- rearranged form of amorphous HfO2 with F, then modified (O replaced by 2 F: 2.5 per nm²), recoil ejection of HfF4 from the surface, kick along the outward normal to the group HfF4 as a whole with ligands that it shared with its neighbours, which has 1 Hf-F, 1 Hf-O and 3 F-Hf bonds to the surface and whose Hf lies 1.86 Å below the highest atom, 1.19 nm² cell at 0 K: DFT (r2SCAN) (remark: a learned potential made the glass) d(Hf–F) for the bond to the surface before the kick 2.17 Å, d(Hf–O) for the bond to the surface before the kick 1.95 Å, average F-Hf bond length to the surface before the kick 2.14 Å, mean hafnium-fluorine bond length within the group before the kick 2.04 Å, total QTAIM charge of the group prior to recoil -0.12 e, QTAIM charge of the kicked Hf atom prior to the kick 2.76 e